| Compound | Space group | System | Theory | Remark | Result |
|---|---|---|---|---|---|
| ordered Ti$_{0.5}$Zr$_{0.5}$SiO$_4$ | No. 119 | - | DFT-LDA | doubtful | mean electron mass 3.29 electron masses |
| bcc Mg | - | - | TPSS | doubtful | mean Fermi velocity 10.92 10⁵ m/s |
| ordered Hf$_{0.5}$Zr$_{0.5}$Se$_2$ | No. 164 | under biaxial strain of +2.25% in the (0001) plane | PBE+D3(BJ) | - | lattice constant a 3.812 Å; lattice constant c 12.00 Å; density 6.439 g/cm³; mean distance to the nearest neighbour 2.693 Å; shortest distance from Zr to its first shell of neighbours 2.700 Å; longest distance from Zr to its first shell of neighbours 2.700 Å |
| SnPtTe$_4$ | No. 10 | - | PBE+D3(BJ) | - | lattice constant a 5.374 Å; lattice constant b 4.139 Å; lattice constant c 7.269 Å; density 8.465 g/cm³; mean distance to the nearest neighbour 2.774 Å; β of the conventional cell 90.78 ° |
| FeB-type YNi | No. 62 | +1.6% (001) biaxial strain, out-of-plane dimension fixed | DFT (PBEsol) | - | density of states within about 0.2 eV of the Fermi level 0.762 states/eV per atom; energy relative to the unstrained cell 5.479 meV/atom; mean in-plane stress, positive in tension 2.851 GPa |
| BiInGa$_2$O$_6$ | No. 146 | strained +3.6% in shear between [1$\bar{1}$00] and [0001] | DFT (PBEsol) | - | theoretical smallest direct gap 2.316 eV |
| Ruddlesden-Popper Sr2ZrO4 | I4/mmm | +0.8% biaxial strain in the (001) plane | r2SCAN meta-GGA | - | volume 15.7 Å³ per atom |
| ordered Sc$_{0.75}$Ga$_{0.25}$N | No. 221 | - | PET-OMAD-S (machine-learned potential) | - | volume 10.8 Å³ per atom |